Calculated properties

Calculations on rhodium at the gallium position in hexagonal gallium mononitride (charge -1, spin 3/2, about C3v symmetry, nucleus: Ga with 4 N at 1.90 to 1.96 Å, 3.2 Å from the atom with the most spin, mean of 3 alike) with DD-PBE0 on HSE06 geometries yield a quadrupole coupling eQVzz/h of ⁶⁹Ga of -11.1 MHz and a net spin on the atom (in its Voronoi cell) of 0.007 electrons.
Calculations on germanium at the gallium position next to zinc at the gallium position in beta-gallia (charge +1, spin 1/2, on the Ga site with 4 O at a mean 1.84 Å and the Ga site with 4 O at a mean 1.84 Å, about C1 symmetry, nucleus: Ga with 4 O at 1.83 to 1.87 Å, 3.27 Å from the atom with the most spin) with PBEsol on HSE06 geometries yield a quadrupole coupling eQVzz/h of ⁶⁹Ga of 18.9 MHz and a net spin on the atom (in its Voronoi cell) of -0.001 electrons.